r2SCAN+D3(BJ)-ATM gives cubic Ag8SO3 in F-43m (remark: doubtful: the cell and its end members may not have kept one structure) an E_mix (ref. Ag2O and Ag2S, both Pn-3m) of 27.45 meV per atom. SevenNet-l3i5 (machine-learned potential) gives cubic Ag4SO in P-43m an E_mix (ref. Ag2O and Ag2S, both Pn-3m) of 45.72 meV per atom.